| crystal | space group | system | theory | remark | ZPE-uncorrected E_bind(He_i–vacancy) with attraction taken as positive [eV] | ZPE-corrected binding energy of interstitial helium to the vacancy (positive for attraction) [eV] |
|---|---|---|---|---|---|---|
| CoSi | P2_13 | He trapped at a vacancy of Co, helium with 7 Si and 6 Co in its coordination shell | r2SCAN | not checked against measurements | 3.82 | 3.80 |